Computed values

1. Sc-substituted AlN in the rocksalt structure (Sc cation-site fraction 16.7%), stress-free, one quasi-random Al40Sc8N48 cell: HSE06 on r2SCAN+rVV10 geometries (remark: the same calculation in r2SCAN+rVV10 missed its lab check) energy referenced to the wurtzite polymorph 204.3 meV per formula unit
2. AlN in the zinc blende structure with zinc occupying 12.5% of the cation sites and compensating vacancies at 4.17% of the nitrogen sites, stress-free, one quasi-random Al42Zn6N46 cell: DFT-LDA (remark: not checked against measurements) energy referenced to the wurtzite polymorph 66.3 meV per formula unit
3. Cr-substituted AlN in the rocksalt structure (Cr cation-site fraction 16.7%), stress-free, one quasi-random Al40Cr8N48 cell: r2SCAN meta-GGA (remark: the same calculation in r2SCAN+rVV10 missed its lab check; an electronic state is unsure) energy referenced to the wurtzite polymorph 74.0 meV per formula unit
4. zinc blende AlN co-doped with 33.3% Zn and 16.7% V on the cation sites, stress-free, one quasi-random Al24Zn16V8N48 cell: r2SCAN meta-GGA (remark: not checked against measurements) energy referenced to the wurtzite polymorph 9.1 meV per formula unit